DFT results

MgHfAu4 (space group C2/m) by r2SCAN -> G 47 GPa, Young's modulus E 126 GPa